Simulation summary

Compound	Symmetry	System	Theory	Result
TaCd3	#221	under biaxial strain of +1% in the (001) plane, other dimensions fixed	SCAN	electronic DOS in a window of about ±0.2 eV centered on the Fermi energy 0.352 states/eV per atom; mean Fermi velocity ⟨vF⟩ 5.579 10⁵ m/s
W2MoV3Si3	#107	-	r2SCAN meta-GGA	electronic DOS in a window of about ±0.2 eV centered on the Fermi energy 0.518 states/eV per atom
AuS	#225	-	PW91	electronic DOS in a window of about ±0.2 eV centered on the Fermi energy 0.481 states/eV per atom; mean Fermi velocity ⟨vF⟩ 9.571 10⁵ m/s; relative energy vs. the wurtzite polymorph -15.69 meV atom⁻¹
NbMo4	#166	-	LAK	electronic DOS in a window of about ±0.2 eV centered on the Fermi energy 0.738 states/eV per atom
TiVSiGe	#6	-	DFT (PBEsol)	electronic DOS in a window of about ±0.2 eV centered on the Fermi energy 0.661 states/eV per atom; mean Fermi velocity ⟨vF⟩ 3.357 10⁵ m/s
Au3Ag2In2Sb3	Pm	-	SCAN	electronic DOS in a window of about ±0.2 eV centered on the Fermi energy 0.317 states/eV per atom
TiAl3-type TaPd3	-	-	TPSS	electronic DOS in a window of about ±0.2 eV centered on the Fermi energy 0.358 states/eV per atom; mean Fermi velocity ⟨vF⟩ 5.319 10⁵ m/s
Al3In	I4/mmm	-2% biaxial strain in the (001) plane	DFT-LDA	electronic DOS in a window of about ±0.2 eV centered on the Fermi energy 0.418 states/eV per atom